Simulation summary

| compound | space group | case | theory | remark | result |
|---|---|---|---|---|---|
| reaction Si2H6* + Cl* → SiH3SiH2* + HCl* on the Si/Ti-terminated Ti5Si3(0001) surface | - | - | RPBE//rev-vdW-DF2 | not checked against measurements; the program warned about an electronic state | reaction energy (each species adsorbed separately) 2.21 eV |
| MgO | Fm-3m | B on Mg's site next to N on O's site, charge -1, spin 1/2, about Cs symmetry, nucleus: O with 1 B at 1.50 Å and 5 Mg at 2.10 to 2.35 Å, 1.5 Å from the atom with the most spin | r²SCAN on HSE06 geometries | this charge is never the stable one; in a test radical the isotropic part was over 25% off the all-electron value | isotropic ¹⁷O hyperfine coupling a -101 MHz; axial ¹⁷O hyperfine coupling b (A∥ = a + 2b) -7.73 MHz |
| alpha-gallium nitride | - | complex of As substituting for N and Li substituting for Ga (As_N–Li_Ga), charge +1, spin 1/2, about C1 symmetry | PBEsol on HSE06 geometries | a lower, rearranged state exists | net spin on all the As atoms 0.34 electrons; net spin on all the Ga atoms 0.16 electrons; net spin on all the Li atoms 0.01 electrons; net spin on all the N atoms 0.49 electrons |
| 4-cation-layer unsupported (101) slab of anatase TiO2 (space group I41/amd) | - | 2×1 cell, with 1 × (3 O replaced by 2 N) on each face per 39 Å² cell | r²SCAN+rVV10 | not checked against measurements | surface energy (mean of both faces, relative to the crystal and free NH3 and H2O at 0 K) 2.97 J/m2; energy change from the bare film (per 3 O replaced by 2 N, taking up NH3 and giving off H2O, negative if favorable) 5.145 eV; magnitude of the difference between its faces' vacuum levels 0.00 eV; change in ionisation energy from the bare film (from the bulk band edge, mean of both faces) -0.96 eV |
| m-hafnium oxide | - | complex of Ta substituting for Hf and the H interstitial (Ta_Hf–H_i), charge +1, spin 1/2, about C1 symmetry, nucleus: Hf with 7 O at 2.04 to 2.24 Å, 3.53 Å from the atom with the most spin | HSE06 | hardly checked against measurements for such a metal; this charge is never the stable one; the isotropic part lacks core polarization | principal ¹⁷⁷Hf hyperfine value (smallest in size) 13.1 MHz; principal ¹⁷⁷Hf hyperfine value (middle in size) 14.1 MHz; principal ¹⁷⁷Hf hyperfine value (largest in size) 15.0 MHz |
| a-Ga-Sn-O (Ga:Sn = 1:1) containing an H_i defect | - | mean over sites, Fermi level at the conduction band minimum, against ½H2 | r2SCAN | a learned potential made the glass; not checked against measurements; some of its traps are shallow in r2SCAN, and may ionise in a larger cell | formation energy (charge -1) 0.29 eV |
| interstitial H in amorphous Sn-Zn oxide (Sn:Zn = 1:1) | - | 155-atom sample no. 2 | DD-PBE0 | a learned potential made the glass; not checked against measurements; corrected for the glass's own relaxation | transition level below conduction band (+1/-1, between each charge's most stable site, counting only the hydride at -1) -0.58 eV |
| cubic indium oxide | - | complex of Mg substituting for In and an O monovacancy (Mg_In–V_O), on the In site with 6 O neighbours at a mean 2.19 Å, net spin 1 μB at charge +2 and 0 μB at charge +1, in a metastable form at charge +1 | DD-r²SCAN | such values missed their lab check | effective phonon energy (charge +2, along the +2/+1 configuration coordinate) 29 meV; relaxation energy (charge +1, from the geometry of charge +2) 1.46 eV; Huang Rhys factor (charge +1, from the geometry of charge +2) 36; effective phonon energy (charge +1, along the +2/+1 configuration coordinate) 38 meV; emission width at 0 K (electron capture at charge +2) 0.55 eV |
| hydroxylated hexagonal La2O3(0001) (10.0 OH/nm²) | - | C atom (in C2H5Zn; bonded to 2 H, C and Zn) of the adsorbed product of the step O-H* + ZnEt2 → O-ZnEt* + C2H6, coverage 0.83 per nm² | HSE06 ΔSCF on r²SCAN+rVV10 geometries | not checked against measurements; one of several forms of this termination; the surface is metastable, as it has a lower form; the product may have lower forms; a little less sure, as it converged slowly | core-level C 1s binding-energy shift (relative to C bonded to 2 H, C and Zn in gaseous ZnEt2) -1.98 eV |
| amorphous multicomponent oxide with In, Ga and Zn cations in a mole ratio of 5:1:6 | - | Zn atom (bonded to 4 O; 3.69 Å from the defect) at an O vacancy (charge 0; the missing O was bonded to 1 In and 3 Zn; nearest metals In at 1.8 Å, Zn at 1.9 Å, Zn at 2.1 Å, Zn at 2.7 Å and Zn at 3.7 Å) | r2SCAN | such values missed their lab check; a learned potential made the glass | quadrupole coupling C_Q of ⁶⁷Zn -22.0 MHz; field-gradient asymmetry η 0.15 |
| Si0.5Ge0.5(100)-(2×1), with one H on each dimer atom | - | Al atom (in C6H18AlN3; bonded to 3 N, and to Ge of the surface) of reacted Al(NMe2)3 (inserted into a surface Ge-Si bond), coverage 0.82 per nm² | r²SCAN ΔSCF on r²SCAN+rVV10 geometries | not checked against measurements; one random arrangement of the alloy; other products may be lower | core-level Al 2p3/2 binding-energy shift (relative to Al bonded to 3 N in gaseous Al(NMe2)3) -1.00 eV; initial-state part of the Al 2p3/2 shift (relative to Al bonded to 3 N in gaseous Al(NMe2)3) 0.90 eV; final-state (screening) part of the Al 2p3/2 shift (relative to Al bonded to 3 N in gaseous Al(NMe2)3) -1.90 eV |
| amorphous In-Zn oxide (In:Zn = 5:1) | - | O atom (bonded to 4 In; 3.35 Å from the defect) at interstitial H (charge -1; as H on metal; nearest metals In at 1.8 Å, In at 1.9 Å, In at 3.0 Å, In at 3.5 Å and Zn at 3.6 Å) | HSE06 on r²SCAN geometries | such values missed their lab check; a learned potential made the glass; usually not the lowest form at this charge | quadrupole coupling C_Q of ¹⁷O 1.33 MHz |
| Si(110) with a full monolayer of H, one bound to each top Si atom | - | Cl atom (bonded to Si of the surface) of reacted ClF3 (split into Cl (on Si) and 3 × F (on Si)), coverage 0.80 per nm² | HSE06 ΔSCF on r²SCAN+rVV10 geometries | other products may be lower | core-level Cl 2p3/2 binding energy (from the vacuum level of the adsorbate-free surface, calibrated to one measured line) 203.67 eV |
| Cu diffusion in bulk fcc Rh | - | - | RPBE | the same calculation in r2SCAN missed its lab check | activation energy including any defect formation 3.21 eV |
| amorphous multicomponent oxide with In, Ga and Zn cations in a mole ratio of 1:3:6 | - | Zn atom (bonded to 4 O at 1.94 to 2.04 Å), defect-free, quenched sample 5 | r2SCAN | such values missed their lab check; a learned potential made the glass; the sign means little, as η is near 1 | quadrupole coupling C_Q of ⁶⁷Zn -17.9 MHz; field-gradient asymmetry η 0.96 |
| 4H-silicon carbide | P63mc | complex of Cl substituting for C and a Si monovacancy (Cl_C–V_Si), in its lowest form at each charge | r2SCAN | the spin is unsure; not checked against measurements | relaxation volume (charge +1, Fermi level at the valence band top) 7.8 Å³; relaxation volume (charge +1, Fermi level at the conduction band bottom) 8.1 Å³; slope of the formation energy with tensile biaxial strain in the (001) plane (charge +1, Fermi level at the valence band top) -226 meV/%; slope of the formation energy with tensile strain under uniaxial stress along [100] (charge +1, Fermi level at the valence band top, minimum over orientations) -107 meV/%; slope of the formation energy with tensile strain under uniaxial stress along [100] (charge +1, Fermi level at the valence band top, maximum over orientations) -82 meV/% |